Calculated properties

Crystal; Symmetry; Functional; Remark; Total magnetic moment per atom [μB per atom]
SnMgAg2S4; I-42m; r2SCAN+rVV10; -; 0.0
CuRbO; I4/mmm; HSE06; -; 0.0
zinc-blende gallium bismide; F-43m; r²SCAN; -; 0.0
Bi4As2Se3; P-3m1; rev-vdW-DF2; -; 0.0
WRa2O5; P1; HSE06; -; 0.0
Sb2Se2S; R-3m; rev-vdW-DF2; -; 0.0
CaB2O6; Immm; r²SCAN; -; 0.0
YU2O7; I4; r²SCAN; the magnetic order is undecided; 0.1
Al2Si2O7; C2/c; HSE06; -; 0.0
Ag2BaSiTe4; I222; r²SCAN; -; 0.0
ordered Mg0.5Zn0.5O; P3m1; r2SCAN+rVV10; -; 0.0
ordered MoSe0.5S1.5; P3m1; HSE06+D3; -; 0.0
Bi2SmO4Cl; P4/mmm; r²SCAN; 4f moments left out; 0.0
monazite-type strontium selenate; -; HSE06; -; 0.0
BiLaBa2O6; C2/m; r2SCAN+rVV10; -; 0.0
Pd13Ge2; P-1; r²SCAN; -; 0.0